Calculations on Mg2BiSbO6 (space group R3, rhombohedral) with r²SCAN (remark: signs depend on the cell's orientation) yield a r33^el of -0.80 pm/V, a r51^el of 0.18 pm/V, a r11^el of -0.08 pm/V, a r41^el of 0.00 pm/V, a r13^el of 0.18 pm/V and a r22^el of 0.48 pm/V.

With r²SCAN and r²SCAN+rVV10, we obtain for Sr2SiSe4 (space group Ama2, orthorhombic) (remark: signs depend on the cell's orientation) a r23^el of 2.07 pm/V, a r51^el of -1.72 pm/V, a r42^el of 1.96 pm/V, a r13^el of -1.75 pm/V and a r33^el of 0.69 pm/V.